DFT results

Formula  Space group  Case  Functional  Remark  Result
bare Mo(110) surface  -  reaction BuCHCH2 → C6H11* + H* (by C-H scission; BuCHCH2 = 1-hexene), 1.12 nm² cell  r²SCAN+rVV10  -  C–H separation at the saddle point for the bond that breaks 1.62 Å; lower bound on the saddle-point imaginary frequency 956 cm^-1; ΔZPE‡ relative to the separated reactants -0.24 eV
the aqueous oxidation of the Si-Si bond of SiH2(OH)-Si(OH)3 (a cluster model of silicon) by H2O2  -  3 further explicit waters, etchant at 1 mol/L, multistep oxidation  ωB97M-V/SMD//B3LYP-D4  this method missed its lab check; the change with temperature is unreliable  Gibbs free energy barrier at 80 °C (largest rise from the reactants or any preceding minimum) 98.4 kJ mol⁻¹; log10 of the reaction rate per bond in 1/s from the Eyring equation at 80 °C with 1 M etchant -1.7
IrO₂  P4₂/mnm  hydrogen trapped by the iridium vacancy  RPBE on rescaled r²SCAN geometries  not checked against measurements  log10 of the vacancy concentration per host atom required to trap 50% of the H at 100 °C -22.6; log10 of the vacancy concentration per host atom required to trap 50% of the H at 400 °C -12.8; log10 of the vacancy concentration per host atom required to trap 50% of the H at 800 °C -8.4
Pd  Fm3̄m  migration of the nitrogen interstitial, under 1 bar each of NH3 and H2, as if the solution stayed dilute and no compound formed  r²SCAN + harmonic transition-state theory  this method missed its lab check on diffusivities; run without spin, though r2SCAN would give the crystal moments  log₁₀ of the permeability Φ (atoms m⁻¹ s⁻¹) at 100 °C -15.7; log₁₀ of the permeability Φ (atoms m⁻¹ s⁻¹) at 400 °C 2.0; log₁₀ of the permeability Φ (atoms m⁻¹ s⁻¹) at 800 °C 10.4
the aqueous conversion of [Bi(NH3)(H2O)7]³⁺ (dodecahedral, singlet) to [Bi(NH3)(H2O)5]³⁺ (pentagonal pyramidal, singlet)  -  balanced by liquid water  ωB97M-V/SMD//B3LYP-D4 with no outer waters  not checked against measurements  standard ΔG at 25 °C 12.0 kJ mol⁻¹
SiHCH3 adsorbed on Ni(111)  -  -  RPBE//rev-vdW-DF2  the same calculation in rev-vdW-DF2 missed its lab check  energy of formation from CH₄(g), SiH₄(g) and H₂(g) -0.63 eV
metathesis reaction SiHCl₃ + Al(CH₃)₃ → SiCl₃CH₃ + AlH(CH₃)₂ in the gas phase  -  -  PBE0-D3(BJ)//ωB97X-D3(BJ)  not checked against measurements  ΔH_rxn at 298 K -19.6 kJ mol⁻¹
CH₂(ads) → CH(ads) + H(ads) on Si-terminated tetragonal WSi₂(112)  -  -  RPBE//rev-vdW-DF2  not checked against measurements; the surface itself rearranges  reaction energy for separately adsorbed reactants and products -0.31 eV
polar orthorhombic (Pca21) Hf0.5Zr0.5O2 with Gd on 6.25% of the cation sites and compensating vacancies on 1.56% of the O sites  -  (001) film at +1% biaxial strain, one quasi-random Hf15Zr15Gd2O63 cell, single domain, axis 1 the long one and 3 along the polarization as counted from fluorite  GGA-PBEsol  not checked against measurements  C44 79 GPa; C55 69 GPa; C66 102 GPa
gaseous IrF⁻  -  quartet, anion of: iridium monofluoride  ωB97X-D3(BJ)  -  Ir–F distance 2.014 Å
SiFI3 adsorbed on Si-terminated CoSi2(111)  -  -  rev-vdW-DF2  -  ΔZPE of adsorption 0.01 eV; net atoms-in-molecules (AIM) charge of the adsorbate 0.00 e; change in work function due to adsorption of one adsorbate per 1.12 nm² 0.08 eV; highest-frequency harmonic mode of the adsorbate 857 cm^-1
β-Ga₂O₃  C2/m  rhodium substitutional on gallium (Rh_Ga), on the 4i site with 6 O neighbours at a mean 2.00 Å, with the pure elements as reservoirs  HSE  a hybrid suits this metal reservoir poorly; not checked against measurements  defect formation energy with E_F halfway between the VBM and CBM 2.54 eV; ground-state defect charge for E_F − E_V = E_g/2 0.00 e; defect formation energy ΔH_D,q (q = +2, E_F = E_V) 0.69 eV; defect formation energy ΔH_D,q (q = +1, E_F = E_V) 1.01 eV; defect formation energy ΔH_D,q (q = 0, E_F = E_V) 2.54 eV
Si₀.₂₅Ge₀.₇₅(001) slab with 2×1 reconstruction and H passivation of the remaining surface sites  -  band of the umbrella of SiH3 bonded to Si (2 modes per cell) at the reacting site after the step Si2H6(g) → SiH3* + SiH3* (at the two atoms of one dimer (bare Si and bare Si)), 2.5 nm² cell  rev-vdW-DF2  not checked against measurements; the product may have lower forms  per-cell infrared absorption intensity for light polarized normal to the surface 190 km/mol
bare (101) surface of anatase TiO₂  -  ordered monolayer of the phosphonic acid C11H25O3P (R-PO(OH)2 → RPO3H* + H*, R = undecyl, H* on a surface anion)  optB88-vdW on rev-vdW-DF2 geometries  not checked against measurements; a small difference, which magnifies errors; at one density or more, protons moved, so the layer isn't quite the equation's product  incremental reaction energy per added molecule (3.45 → 5.17 nm⁻², negative if exothermic) -2.8 eV
F interstitial in amorphous In-Ga-Zn-O (In:Ga:Zn = 1:3:6)  -  at a site where it rests at charge -1 as a fluoride ion, with F bonded to Zn at 2.06 Å, Ga at 2.17 Å, Zn at 2.19 Å, Zn at 2.37 Å, Fermi level at the conduction band minimum, against ½F2  HSE  a learned potential made the glass; not checked against measurements; one site in one model  defect formation energy E^f[X^q] for q = -1 -2.92 eV
the gas-phase dissociative electron attachment e⁻ + InMe(OSiH3) → In(OSiH3)⁻ + CH3  -  -  B2GP-PLYP-D3(BJ)//ωB97X-D3(BJ)  not checked against measurements  thermochemical threshold at 0 K 0.16 eV
TiI₄* + AlCl₃* -> AlCl₃I* + TiI₃* on γ-TiAl(110) with Al termination  -  -  r²SCAN+rVV10//rev-vdW-DF2  this method puts whole depositions too far uphill; the energy of spin polarization is rev-vdW-DF2's; an adsorbed state has a lower form, perhaps behind a barrier; the slab's lower magnetic state isn't used  reaction energy for separately adsorbed reactants and products -0.91 eV
(101) surface of α-cristobalite SiO₂ with a single-silanol density of 4.9 nm⁻²  -  surface O atom (bonded to H and Si, and to Hf of the adsorbate; 0.1 Å below the adsorbate-free surface's top heavy atom) beside the adsorbed product of the step La-O-H* + HfCl4 → La-O-HfCl3* + HCl (earlier: LaCp3 binds at O-H and loses Cp as CpH, then H2O replaces the grafted group's Cp with OH, releasing CpH (twice)), coverage 0.61 per nm²  r²SCAN ΔSCF on r²SCAN+rVV10 geometries  its lab check passed, but had no case like this; the product may have lower forms  O 1s core-level binding energy (CLBE, from the surface's pre-adsorption vacuum level, aligned to one measured peak) 539.43 eV; O 1s binding energy shift relative to the substrate peak 1.46 eV; initial-state contribution to the O 1s core-level shift relative to the substrate peak 1.32 eV; final-state contribution to the O 1s core-level shift relative to the substrate peak 0.14 eV
amorphous InGaZnO4 of low density (5.53 g/cm³)  -  O atom (bonded to 2 In, 1 Ga and 1 Zn; to 1 In, 1 Ga and 1 Zn without the defect; 3.32 Å from the defect) at an O vacancy holding one H (charge -1; as H on metal; the missing O was bonded to 2 In and 1 Ga; nearest metals In at 1.4 Å, In at 2.1 Å, Ga at 2.7 Å, Ga at 3.2 Å and Zn at 3.2 Å)  HSE06 on r²SCAN geometries  such values missed their lab check; a learned potential made the glass; it may ionize in a larger cell; metals trap two of the electrons, and in HSE06 such forms are almost never as stable as charge +1  ¹⁷O quadrupole coupling C_Q (eQV_zz/h) 5.11 MHz
LiAu₃  Pm3̄m  r2SCAN structure  GGA-PBEsol  -  areal ballistic conductance for transport normal to the (001) plane 0.563 ×10¹⁵ S/m²; areal ballistic conductance for transport normal to the (110) plane 0.602 ×10¹⁵ S/m²; areal ballistic conductance for transport normal to the (111) plane 0.605 ×10¹⁵ S/m²
gas-phase dissociative electron attachment e⁻ + RuMe4 → RuMe3 + CH3⁻  -  -  ωB97M-V//ωB97X-D3(BJ)  not checked against measurements  thermochemical threshold at 0 K 2.51 eV
bixbyite In₂O₃(111) with a bridging hydroxyl coverage of 3.4 OH/nm²  -  reaction OH* + CF3COOH → O2CCF3* + H2O (surface group's replacement), 1.78 nm² cell  HSE06-D3(BJ)//r²SCAN+rVV10  not checked against measurements; no saddle was found; the product isn't quite the equation's  energetic span of the reaction path, desorption included (largest rise from any state to a later one) 0.90 eV
AlN(0001) with θ(NH₂) = 0.75 and θ(NH₃) = 0.25 per top-layer Al atom  -  reaction N-H* + Ru(C6H6)(chd) → N-Ru(C6H6)(chd·H)* (Ru(C6H6)(chd) = (benzene)(1,3-cyclohexadiene)ruthenium), 1.00 nm² cell, gas at 10 Pa  transition-state theory on optB88-vdW//r²SCAN+rVV10  r2SCAN+rVV10 missed its lab check on sticking probabilities; a lower path may exist; includes a surface proton's move; the polar slab has an unscreened field; the product can fall back, so it assumes a further step that takes 1 s  log10(r_net / s⁻¹) per site at 150 °C, competing reactions neglected -21.9; log10(r_net / s⁻¹) per site at 250 °C, competing reactions neglected -20.6; log10(r_net / s⁻¹) per site at 350 °C, competing reactions neglected -19.7; log10(r_net / s⁻¹) per site at 450 °C, competing reactions neglected -19.1
N dopant at the O site of amorphous In-Zn-O with cation ratio In:Zn = 1:2  -  at an O site originally bonded to Zn at 1.93 Å, Zn at 2.07 Å, Zn at 2.07 Å, Zn at 2.15 Å, Zn at 2.16 Å  HISS  a learned potential made the glass; not checked against measurements, and a related check on crystals missed; a single hole may be bound too weakly; one site in one model  transition level ε(0/+) measured down from the CBM 0.91 eV; transition level ε(-/0) measured down from the CBM 1.32 eV; transition level ε(0/+) measured from the VBM 2.00 eV; transition level ε(-/0) measured from the VBM 1.58 eV